First-principles data

* amorphous In-Ga-Zn oxide (In:Ga:Zn = 3:2:1), O atom (bonded to 2 Ga and 1 Zn; 3.84 Å from the defect) at interstitial H (charge +1; as a hydroxyl; nearest metals Ga at 2.4 Å, Zn at 2.5 Å, Ga at 2.8 Å, Zn at 2.9 Å and Ga at 3.1 Å): LAK on r²SCAN geometries (remark: such values missed their lab check; a learned potential made the glass) quadrupole coupling C_Q of ¹⁷O 4.93 MHz